* AuRh3La2Sb4 in P-4m2, No. 115: r2SCAN field gradient Vzz (Au) -7.64 ×10²¹ V/m², field gradient's asymmetry (Au) 0.00
* Au2ZnGeTe4 in I-42m, No. 121: r²SCAN+rVV10 field gradient Vzz (Au) -3.38 ×10²¹ V/m², field gradient's asymmetry (Au) 0.00
* PtRh2Ta2 in C2/m, No. 12: r2SCAN field gradient Vzz (Pt) -7.63 ×10²¹ V/m², field gradient's asymmetry (Pt) 0.28
* Ga2InPtLa in P4/nmm, No. 129: r2SCAN field gradient Vzz (Pt) -0.15 ×10²¹ V/m², field gradient's asymmetry (Pt) 0.00
* Au2Ag5Ba4 in P2/m, No. 10: r2SCAN field gradient Vzz (Au) 26.1 ×10²¹ V/m², field gradient's asymmetry (Au) 0.20, quadrupole coupling size (Au) 345 MHz, highest NQR line (Au) 174 MHz
* NiAs-type IrSb: r2SCAN field gradient Vzz (Ir) -12.9 ×10²¹ V/m², field gradient's asymmetry (Ir) 0.00, quadrupole coupling size (Ir) 254 MHz, highest NQR line (Ir) 127 MHz
* BaAuGaGe2 in I-4m2: r2SCAN field gradient Vzz (Au) -7.03 ×10²¹ V/m², field gradient's asymmetry (Au) 0.00
* AgSr2Ba3 in Immm, No. 71: r2SCAN field gradient Vzz (Sr) 1.82 ×10²¹ V/m², field gradient's asymmetry (Sr) 0.31, quadrupole coupling size (Sr) 13.4 MHz, highest NQR line (Sr) 2.22 MHz, field gradient Vzz (Ag) 1.64 ×10²¹ V/m², field gradient's asymmetry (Ag) 0.83
* SrMnIrAs2 in I-4m2: r2SCAN field gradient Vzz (Ir) 8.87 ×10²¹ V/m², field gradient's asymmetry (Ir) 0.01, quadrupole coupling size (Ir) 175 MHz, highest NQR line (Ir) 87.5 MHz
* Ca2LaRhPt2Pb3 in Amm2: r2SCAN field gradient Vzz (Pt) 39.5 ×10²¹ V/m², field gradient's asymmetry (Pt) 0.19
* La5Ge2Si in I4/mcm, No. 140: r2SCAN field gradient Vzz (Si) -0.17 ×10²¹ V/m²
* PtRhLaSb2 in P4/nmm, No. 129: r2SCAN field gradient Vzz (Pt) -5.74 ×10²¹ V/m², field gradient's asymmetry (Pt) 0.00
* GaZn4Au in Imma, No. 74: r2SCAN field gradient Vzz (Au) -20.5 ×10²¹ V/m², field gradient's asymmetry (Au) 0.03, quadrupole coupling size (Au) 272 MHz, highest NQR line (Au) 136 MHz
* ScAuSb2 in Cm: r2SCAN field gradient Vzz (Au) -11.8 ×10²¹ V/m², field gradient's asymmetry (Au) 0.30
* InMgLa4 in C2/m, No. 12: r2SCAN field gradient Vzz (Mg) 1.18 ×10²¹ V/m², field gradient's asymmetry (Mg) 0.85, quadrupole coupling size (Mg) 5.70 MHz, highest NQR line (Mg) 1.54 MHz, field gradient Vzz (In) 6.57 ×10²¹ V/m², field gradient's asymmetry (In) 0.82
* AuPt5V4 in P4/mmm, No. 123: r2SCAN field gradient Vzz (Au) 9.85 ×10²¹ V/m², field gradient's asymmetry (Au) 0.00, quadrupole coupling size (Au) 130 MHz, highest NQR line (Au) 65.2 MHz